| compound | symmetry | system | functional | remark | result |
|---|---|---|---|---|---|
| GeBi4Te7 | P-3m1 | neutral Bi vacancy (VBi) (site 2 of 2), supercell size: 36 atoms | vdW-DF-cx | doubtful: the moment doesn't fit the electron count, so bands are partly filled on this k-mesh | net magnetic moment of the simulation cell (spin only) 1.384 Bohr magnetons; max. atomic spin moment m_s 0.313 Bohr magnetons |
| Hf2Ti6C5 | R-3m | - | revTPSS | doubtful: it includes the strain energy of another functional's geometry | mixing enthalpy with respect to R-3m Hf8C5 and R-3m Ti8C5 13.74 meV atom⁻¹ |
| Nb2CP | P63/mmc | Ta substituting for Nb, 1 in 16 | PET-OMat-S (machine-learned potential) | - | energy of substitution -0.04 eV |
| GaAlAsSb | Cm | (010) slab, slab thickness = 10.5 Å | DFT (PBE) | - | ionisation energy 4.85 eV |